LDA predicts that WTiSe4 (Cmmm) has a density of states N(E) averaged over approximately EF ± 0.2 eV of 0.750 states/eV per atom.
HSE06 predicts that CsCaI3 (cesium calcium iodide) (Cmcm) (fixed CsPbI3 cell) has a computed direct band gap of 4.617 eV.
PET-OMAD-S (machine-learned potential) predicts that AsInTeZn (R3m) (remark: without LO-TO splitting) has a highest-frequency Γ mode without LO–TO splitting of 223 1/cm.
MACE-MPA-0 (machine-learned potential) predicts that Al2As3In2N (Pmm2) (uniaxial [001] strain of +1%) has a strain energy Es of 0.343 meV per atom and an axial stress under uniaxial loading (tensile positive) of 0.483 GPa.
TPSS gives HfSe6TaZr (R3) a density of states N(E) averaged over approximately EF ± 0.2 eV of 0.405 states/eV per atom.
r2SCAN gives CaCl6NaSb (P312) a V/N of 28 Å^3/atom.
r2SCAN+D3(BJ) gives C46H44N6Se2 (P-1) (remark: doubtful) an average electron effective mass of 3.14 mₑ.
SevenNet-0 (machine-learned potential) gives Ag2Li (Fd-3m) a G_VRH of 17.93 GPa, a Hill-averaged Young's modulus of 48.81 GPa, an elastic stiffness c11 of 74.00 GPa, an elastic stiffness c12 of 50.90 GPa, an elastic stiffness c44 of 24.07 GPa and a Poisson's ratio νH in the Hill approximation of 0.361.
LDA predicts that AsPdSr (P-6m2) has a heat of formation of -1.0 eV/atom.
HSE06+BSE gives MgCN2 (magnesium cyanamide) (R-3m) (-1% (11-20) biaxial strain) an Eb^exc of the direct-exciton ground state of 1.287 eV and a refractive index at 589 nm including excitonic effects of 1.940.
OFR2 predicts that Ag8CuSn3 (P3m1) (P = 2 GPa) (remark: doubtful) has a density of states N(E) averaged over approximately EF ± 0.4 eV of 0.354 states/eV per atom.
SevenNet-0 (machine-learned potential) gives PbReF6 (R-3m) an elastic stiffness c11 of 73.89 GPa, an elastic stiffness c12 of 78.68 GPa, an elastic stiffness c13 of 42.70 GPa, an elastic stiffness c33 of 74.93 GPa and an elastic stiffness c44 of 4.97 GPa.
MACE-MPA-0 (machine-learned potential) predicts that Sc3Ir2Hg3 (P-62m) (on the lattice of Sc3Ir2Ag3) has a G_VRH of 43.11 GPa, a Hill-averaged Young's modulus of 115.0 GPa, an elastic stiffness c11 of 191.6 GPa, an elastic stiffness c12 of 100.6 GPa, an elastic stiffness c13 of 78.68 GPa and an elastic stiffness c33 of 154.3 GPa.
SG4 predicts that Zr3Ti3CoSeS (P-6) has a density of states N(E) averaged over approximately EF ± 0.2 eV of 0.733 states/eV per atom.
r2SCAN+rVV10 predicts that Se6Ti2W (C2/m) has a mean distance d_avg of the 6 nearest atoms from the W site of 2.552 Å.
SevenNet-0 (machine-learned potential) gives In2Al7 (P-31m) a V/N of 19 Å^3/atom.
r2SCAN+SOC gives Si2Sn (Imma) a density of states N(E) averaged over approximately EF ± 0.2 eV of 0.391 states/eV per atom.
PBEsol predicts that Mo4NbW (Cmmm) has a bulk modulus K of 272 GPa.
r2SCAN gives HgPbSSe (R-3m) a computed band gap of 0.0 eV.
PBEsol gives Al3Ir2PdZr3 (P-62m) a density of states N(E) averaged over approximately EF ± 0.2 eV of 0.425 states/eV per atom.
rev-vdW-DF2 gives N3NbTaV (P3m1) (+1% (0001) biaxial strain) a V/N of 10 Å^3/atom.
optPBE-vdW predicts that Ti3SiC (Cmcm) has a heat of formation of -0.8 eV/atom.
PBEsol gives AlCo6Cu3In2 (C2/m) a longitudinal sound velocity vl (polycrystalline) of 5.251 km s⁻¹, a shear sound speed (polycrystalline) of 2.648 km s⁻¹ and a Debye temperature derived from elastic moduli of 382.6 K.
r2SCAN gives Au4Pb (I4/mmm) a computed band gap of 0.0 eV.
PBEsol gives MoNb3Ru2 (P4/mmm) (uniaxial [001] strain of -1.5%) (remark: doubtful: the k-mesh, or the interpolation on it, may be too coarse) a density of states N(E) averaged over approximately EF ± 0.2 eV of 0.788 states/eV per atom.
PBEsol predicts that Ba2InO4 (I4/mmm) (remark: without LO-TO splitting) has a highest-frequency Γ mode without LO–TO splitting of 598 1/cm.
EAM (force field) predicts that AuTa4 (I4/m) (remark: doubtful: it relaxed to a cell whose proportions differ from the given one's by over 8%) has an elastic stiffness c44 of 71.84 GPa, a Poisson's ratio νH in the Hill approximation of 0.347, a longitudinal sound velocity vl (polycrystalline) of 3.803 km s⁻¹, a shear sound speed (polycrystalline) of 1.841 km s⁻¹ and a Debye temperature derived from elastic moduli of 233.6 K.
HSE06 predicts that ordered TiS0.5Se1.5 (Pmm2) (remark: doubtful) has a computed band gap of 0.2 eV.
LDA predicts that MgPbS4Sn2 (P2/m) has a V/N of 23 Å^3/atom.
r2SCAN predicts that Ag2Sb2MnS6 (C2/m) has a heat of formation of -0.4 eV/atom.
HSE06+D3 predicts that CSe2 (carbon diselenide) (P42/mnm) (P = 1 GPa) has a computed band gap of 2.8 eV.
MS1 predicts that Mn (Fm-3m) (at 10 GPa) has a density of states N(E) averaged over approximately EF ± 0.2 eV of 1.079 states/eV per atom, a mean Fermi velocity ⟨vF⟩ of 4.789 10⁵ m/s and a ΔH relative to P63/mmc of -3.96 meV per atom.